## Sr2MgAu4Al3 (space group P-4m2, No. 115)
DFT-r2SCAN results
ħω_max: 35 meV

## scandium trialuminide (space group P63/mmc, No. 194)
DFT-r2SCAN results
plasma frequency: 5.0 eV
r.m.s. band velocity at the Fermi level: 0.63 ×10⁶ m/s
density of states at the Fermi level for both spins: 0.42 per eV per atom
electron-phonon coupling strength: 0.40
transport electron-phonon coupling constant: 0.40
energy below which phonons contribute 50% of the transport coupling constant λtr: 26 meV

## BaSrSn (space group Pnma, No. 62)
r²SCAN + spin-orbit coupling results
remark: The undoped crystal's own electrons and holes change the coefficient by 10 μV/K or more up to 10¹⁹ per cm³ at 600 K and up to 10²⁰ at 900 K, and the second set's often at heavier doping and lower temperature too. Those values, of which some even have their sign reversed, hang on the gap, and on giving electrons and holes the same relaxation time. r2SCAN usually makes a gap too narrow. HSE06 gives these bands a gap of 0.33 eV
conductivity-to-relaxation-time ratio (undoped, a direction, 300 K): 0.0074 ×10¹⁸ per Ω m s
conductivity-to-relaxation-time ratio (undoped, a direction, 600 K): 0.39 ×10¹⁸ per Ω m s
conductivity-to-relaxation-time ratio (undoped, a direction, 900 K): 1.8 ×10¹⁸ per Ω m s
σbb/τ at zero doping and T = 300 K: 0.0034 ×10¹⁸ per Ω m s
σbb/τ at zero doping and T = 600 K: 0.19 ×10¹⁸ per Ω m s
σbb/τ at zero doping and T = 900 K: 0.89 ×10¹⁸ per Ω m s

## Y2MoO6 (space group I41/acd)
DFT-r2SCAN results
ε_inf: 4.28
ε0 − ε∞: 11.6
refraction index: 2.07
Δn: 0.013
sub-gap reflectivity R: 0.121
electronic polarizability: 14.4 Å³ per formula unit

## cobalt chromite spinel
r²SCAN+U results
maximum phonon frequency: 694 1/cm
average phonon wavenumber: 407 1/cm
Debye temperature from the mean phonon frequency: 780 K
maximum phonon gap: 10 1/cm
zero-point energy (ZPE): 75.6 meV atom⁻¹
specific heat at constant volume at 298 K: 0.554 J g⁻¹ K⁻¹

## Mg6CdZnO8 (space group P4/mmm, No. 123)
DFT-r2SCAN results
formation energy from the elements: -2.5 eV atom⁻¹

## CdZn4O5 (space group I-4m2, No. 119)
r²SCAN + spin-orbit coupling results
remark: The undoped crystal's own electrons and holes change the coefficient by 10 μV/K or more up to 10¹⁸ per cm³ at 600 K and up to 10¹⁹ at 900 K, and the second set's often at heavier doping and lower temperature too. Those values, of which some even have their sign reversed, hang on the gap, and on giving electrons and holes the same relaxation time. r2SCAN usually makes a gap too narrow. HSE06 gives these bands a gap of 1.88 eV
intrinsic Seebeck coefficient along the a axis at 600 K: -475 μV/K
intrinsic Seebeck coefficient along the a axis at 900 K: -304 μV/K
Seebeck tensor component Scc at 600 K without doping: -514 μV/K
Seebeck tensor component Scc at 900 K without doping: -344 μV/K

## InGaTeO6 (space group P-31c, No. 163)
DFT-r2SCAN results
one-dimensional r.m.s. amplitude of vibration of indium atoms at 0 K: 0.032 angstrom
one-dimensional r.m.s. amplitude of vibration of gallium atoms at 0 K: 0.036 angstrom
one-dimensional r.m.s. amplitude of vibration of tellurium atoms at 0 K: 0.027 angstrom
one-dimensional r.m.s. amplitude of vibration of oxygen atoms at 0 K: 0.052 angstrom

## CdZn4Te4S (space group Imm2, No. 44)
r²SCAN+rVV10 results
formation energy from the elements: -0.6 eV atom⁻¹

## LBO (lithium triborate) (space group Pna21, No. 33), at a temperature of 600 K
DFT-r2SCAN results
κph: 3.3 W m-1 K-1
isotope-pure lattice thermal conductivity (LTC): 3.4 W m-1 K-1
lattice thermal conductivity of a polycrystal with 100 nm grains: 3.0 W m-1 K-1
lattice heat diffusivity: 0.91 mm²/s
CV/V: 3.67 MJ/(m³ K)
heat-capacity-weighted anharmonic phonon linewidth as a percentage of frequency: 3.5

## Ba2BiSbS5 (space group Cmc21)
HSE06 + spin-orbit coupling results
intrinsic Seebeck coefficient along the a axis at 300 K: -84 μV/K
intrinsic Seebeck coefficient along the a axis at 600 K: -44 μV/K
intrinsic Seebeck coefficient along the a axis at 900 K: -51 μV/K
Seebeck coefficient along b at zero doping and T = 300 K: -447 μV/K
Seebeck coefficient along b at zero doping and T = 600 K: -295 μV/K
Seebeck coefficient along b at zero doping and T = 900 K: -239 μV/K

## KZnB3O6 (space group P-1, No. 2)
DFT-r2SCAN results
distance to the convex hull: 6 meV atom⁻¹
cohesion energy: 5.86 eV atom⁻¹
crystal density: 2.86 g cm⁻³

## SrNi2O4 (space group P21/m, No. 11)
r²SCAN+U results
net magnetization: 0.3 μ_B/atom

## orthorhombic SiP2 (space group Pbam), at 600 K
r²SCAN+rVV10 results
phonon frequency at which cumulative κ_lat reaches 50% of the total: 92 1/cm
phonon frequency at which cumulative κ_lat reaches 90% of the total: 196 1/cm

## ZnMoTeO6 (space group P21212, No. 18)
r²SCAN and r²SCAN+rVV10 results
largest linear electro-optic coefficient: 4.45 pm/V
max. electro-optic FOM (n³r): 40.6 pm/V
max. EO figure of merit n³r/εr (εr parallel to the field): 3.18 pm/V

## AsPO5 (space group P212121, No. 19)
DFT-r2SCAN results
specific heat at constant volume at 298 K: 0.577 J g⁻¹ K⁻¹

## AgZn2InTe4 (space group I-42m, No. 121)
HSE06 + spin-orbit coupling results
σ/τ at zero doping and T = 900 K: 0.0012 ×10¹⁸ per Ω m s

## Ta3P6TeO24 (space group R3, No. 146)
DFT-r2SCAN results
vib. free energy (50 K): 89 meV atom⁻¹
vib. free energy (100 K): 87 meV atom⁻¹
vib. free energy (200 K): 78 meV atom⁻¹
vib. free energy (298 K): 62 meV atom⁻¹
vib. free energy (600 K): -16 meV atom⁻¹
vib. free energy (1000 K): -172 meV atom⁻¹

## AgPtAsO6 (space group P-31c, No. 163)
DFT-r2SCAN results
net magnetization: 0.0 μ_B/atom

## YAsS3 (space group Ama2, No. 40)
r²SCAN+rVV10 results
remark: without LO-TO splitting
maximum zone-center phonon frequency (no LO-TO splitting): 370 1/cm

## GeP2 (space group Pbam)
r²SCAN+rVV10 results
one-dimensional r.m.s. amplitude of vibration of germanium atoms at 298 K: 0.099 angstrom
one-dimensional r.m.s. amplitude of vibration of phosphorus atoms at 298 K: 0.103 angstrom

## Ba3SrTa2O9 (space group P63/m)
DFT-r2SCAN results
formation energy from the elements: -3.3 eV atom⁻¹

## MgInGaSe4 (space group I-4, No. 82), mobile holes (h⁺)
HSE06 + spin-orbit coupling results
thermopower at 300 K for a doping level of 1e+18 cm⁻³: 590 μV/K
thermopower at 300 K for a doping level of 1e+19 cm⁻³: 393 μV/K
thermopower at 300 K for a doping level of 1e+20 cm⁻³: 206 μV/K
thermopower at 300 K for a doping level of 1e+21 cm⁻³: 72 μV/K

## Ni2Si(P2O7)2 (space group C2/c, No. 15)
r²SCAN+U and HSE06 results
ν of the strongest IR band: 975 1/cm
IR intensity of the most intense mode: 2972 km/mol
total integrated IR intensity: 16473 km/mol
maximum polar LO phonon wavenumber: 1321 1/cm